First-principles data

When a surface Hf atom (bonded to 6 O, and to O of the adsorbate; 1.9 Å below the adsorbate-free surface's top heavy atom) beside the adsorbed product of the step O-W(NtBu)2(NMe2)* + H2O → O-W(NtBu)2(OH)* + HNMe2 (earlier: W(NtBu)2(NMe2)2 binds at O-H and loses NMe2 as HNMe2) on hydroxylated monoclinic HfO2(-111), with 2.3 terminal OH and 2.3 bridging OH per nm² (coverage 0.76 per nm²) is calculated with PBEsol ΔSCF on r2SCAN+rVV10 geometries (remark: its lab check passed, but had no case like this; the product may have lower forms; less sure for a transition metal in a compound), the Hf 4f7/2 binding energy shift relative to the substrate peak is -0.06 eV.